DFT results

Task: estimate the rev-vdW-DF2 result for Ir(C2H4) adspecies on the Si-terminated (011) surface of IrSi (cell axes b < a < c).
Answer: shortest bond from adsorbate Ir to surface Si 2.29 Å, shortest bond from adsorbate Ir to surface Ir 2.65 Å, longest Ir-C bond length within the adsorbate 2.16 Å, C-H bond length within the adsorbate 1.09 Å and C-C bond length within the adsorbate 1.42 Å

Q: What does rev-vdW-DF2 give for IrF adsorbed on Ir(111) precovered with 16.5 Si per nm² (1.03 nm² cell) (remark: the surface itself rearranges; the layer rearranges into a lower form than its reference; the layer is metastable)?
A: The shortest bond from adsorbate Ir to surface Si is 2.27 Å, the shortest bond from adsorbate Ir to surface Ir is 3.07 Å and the Ir-F bond length within the adsorbate is 1.92 Å.